Calculated properties

r2SCAN ΔSCF on r2SCAN+rVV10 geometries run on amorphous Si3N4 slab terminated by NH2 (4.3 nm⁻²) and NH (4.3 nm⁻²), surface N atom (bonded to 3 Si, and to O of the adsorbate; 1.5 Å below the adsorbate-free surface's top heavy atom) beside intact adsorbed O3, θ = 0.86 nm⁻² (remark: its lab check passed, but had no case like this; one small patch, and a learned potential made the glass; the surface is metastable, as it has a lower form; at best metastable, as a reacted form is lower) finished: EB(N 1s) (adsorbate-free surface E_vac = 0, calibrated to one experimental line) = 404.00 eV, N 1s core-level shift with respect to the substrate line = 2.98 eV, initial-state contribution to the N 1s core-level shift relative to the substrate peak = 3.13 eV, final-state contribution to the N 1s core-level shift relative to the substrate peak = -0.15 eV
PBEsol ΔSCF on HSE06 geometries run on amorphous Al2O3 on amorphous In3GaZn2O8, added N atom (bonded to 1 H at 1.02 Å, 1 Ga at 1.91 Å, 1 Zn at 1.98 Å and 1 Al at 2.00 Å; 0.6 Å into the amorphous In3GaZn2O8 from the interface) at an O vacancy with added NH (charge 0; 1.1 Å into the amorphous In3GaZn2O8 from the interface) in a stack (remark: atoms' shifts narrowly missed their lab check; one small model of the interface) finished: N 1s core-level binding energy referenced to the a-In3GaZn2O8 VBM (calibrated against one experimental line) = 395.76 eV